Simulation summary

Ru (P63/mmc), off-center F on Ru's site / RPBE (remark: not checked against measurements) / defect formation energy relative to the lowest-energy F site: 0.00 eV
Pt3Al (P4/mbm), r2SCAN structure / r²SCAN + Boltzmann transport with a constant mean free path (remark: not checked against measurements) / [ρ(B) − ρ(0)]/ρ(0) (orbital, B ⊥ J, mean of three axes, Bλ = 100 T nm): 2.9 % / [ρ(B) − ρ(0)]/ρ(0) (orbital, B ⊥ J, mean of three axes, Bλ = 1000 T nm): 58 % / orbital magnetoresistance with field parallel to current (average of three axes, B times mean free path = 100 T nm): 1.5 % / orbital magnetoresistance with field parallel to current (average of three axes, B times mean free path = 1000 T nm): 23 %
the reaction C6H6* → CHCHCHCHCHCH* on Mo(110) / RPBE//rev-vdW-DF2 (remark: not checked against measurements) / reaction energy E_rxn, non-interacting separate adsorbates: -0.07 eV
Cl–Si(111) (one Si–Cl bond per top-layer atom) / HSE06 ΔSCF on r²SCAN+rVV10 geometries / Si 2p3/2 core-electron binding energy (CEBE) in the slab interior at ~6 Å depth, referred to vacuum and anchored to one measured line: 105.23 eV